Q: What does harmonic transition-state theory on RPBE//rev-vdW-DF2 give for the reaction ScCp2Cl* → ScCp2* + Cl* on Al/Sc-terminated Al3Sc(111) precovered with 10.3 Sc per nm² (2.03 nm² cell) (remark: the program warned about an electronic state; may be too fast, as any rise to the separated fragments isn't counted)?
A: The log10 of the fraction of gas-phase collisions with the surface that lead to reaction at 300 °C is 0.0.

Task: estimate the r²SCAN result for an O atom (bonded to 1 In, 2 Ga and 1 Zn; 3.59 Å from the defect) at interstitial H (charge -1; as H on metal; nearest metals Ga at 1.7 Å, Zn at 1.7 Å, Zn at 2.7 Å, Ga at 3.3 Å and Ga at 3.3 Å) in amorphous form of InGaZnO4 (remark: not checked against measurements; a learned potential made the glass; usually not the lowest form at this charge; includes a lasting rearrangement of the glass; without the cell's charged background, about 0.2 eV higher per unit of positive charge; with the core hole its sign may differ).
Answer: initial-state contribution to the O 1s binding energy shift from the average over O atoms in the defect-free film 0.41 eV and initial-state ΔBE(O 1s) vs. the same atom without the defect 0.12 eV

Q: What does HSE06-D3(BJ)//r2SCAN+rVV10 give for the reaction O-SiH2(NEt2)* + O3 → O-SiH2(NEtCHMe-OOOH)* (oxidant's insertion; following O-H* + SiH2(NEt2)2 → O-SiH2(NEt2)* + HNEt2; the grafted Si is bonded to one O of the surface) on α-cristobalite SiO2(101) surface with a single-silanol density of 4.9 nm⁻² (1.63 nm² cell) (remark: not checked against measurements; other bonds change too)?
A: The reaction energy from separated reactants to product is -2.18 eV.

Task: estimate the CCSD(T)//ωB97X-D3(BJ) result for the gas-phase dissociative ionization e⁻ + Fe(acac) → Fe⁺ + acac + 2 e⁻ (acac: acetylacetonato) (remark: not checked against measurements; a ground state's spin is unsure).
Answer: thermochemical reaction threshold ΔE(0 K) 11.44 eV

Task: estimate the rev-vdW-DF2 result for an ordered monolayer of the thiol C10H5F17S (R-SH → RS* + ½ H2, R = 1H,1H,2H,2H-perfluorodecyl) on bare Pd(111) (3.05 molecules per nm², 1 per cell) (remark: r2SCAN+rVV10's magnetism here may be an artefact).
Answer: number of gauche defects in the tails 0 per cell, mean number of surface anchoring bonds 3 per molecule and mean bond length between adsorbate S and surface Pd 2.34 angstrom

Q: What does PBE0-D3(BJ)/SMD//B3LYP-D4 give for the aqueous cleavage of the Si-Si bond of SiH(SiH3)F-SiH3 (a cluster model of silicon) by water (helped by NH3) (3 further explicit waters, etchant at 1 mol/L, associative path) (remark: this method missed its lab check)?
A: The effective activation Gibbs energy at 25 °C (maximum rise above the lowest preceding minimum, reactants included) is 51.0 kJ mol⁻¹ and the per-bond log10 TST rate (rate in s⁻¹) for 1 M etchant at T = 25 °C is 3.9.

Task: estimate the PBEsol on r2SCAN geometries result for an extra Rh atom in amorphous W2N (relaxed from the largest voids, mean over sites) (remark: the same calculation in r2SCAN missed its lab check; a learned potential made the glass; the glass settled further at some sites; an estimate, as the glass settled further at some sites; single hops understate the barrier to diffusion).
Answer: saddle-point solution energy of the lowest-barrier hop vs. bulk Rh 1.60 eV

Q: What does r2SCAN+rVV10 give for Al-doped, O-deficient tetragonal ZrO2 (P42/nmc) with Al on 12.5% of cation sites and compensating vacancies on 3.12% of O sites (clamped to the polar phase's (111) plane at -2% biaxial strain, in its own lowest orientation, one quasi-random Zr28Al4O62 cell) (remark: the tetragonal cell is distorted, and is tetragonal only on average)?
A: The mean BEC of Al is 3.17 e, the mean BEC of Zr is 5.28 e and the mean BEC of O is -2.59 e.